Q: What does DFT-r2SCAN give for Mn3Co3Zn (R-3)?
A: The formation energy is -0.11 eV per atom.

Q: What does DFT-r2SCAN give for CaCu₂F₈ (I422, #97)?
A: The density ρ is 3.66 g/cm^3 and the energy of cohesion is 3.83 eV per atom.

Q: What does HSEsol give for CsIn₄Br₅ (I4/mmm, #139)?
A: The volume per atom is 37.6 Å^3/atom.

Q: What does DFT-r2SCAN give for Ta2Ni3 (I4/mmm)?
A: The net magnetic moment μ is 0.21 μB/atom.

Task: estimate the DFT-r2SCAN result for MgReO₃ (R3c, #161).
Answer: volume per atom 10.7 Å^3/atom

Q: What does r²SCAN+rVV10 give for K₃CoCl₅ (P4/mmm, #123)?
A: The volume per atom is 23.8 Å^3/atom.

Task: estimate the DFT-r2SCAN result for TlCuZrS3 (Cmcm).
Answer: formation energy -1.18 eV per atom

Task: estimate the DFT-PBE result for Fe₉Ir₇ (Pm-3m, #221).
Answer: net magnetic moment μ 0.08 μB/atom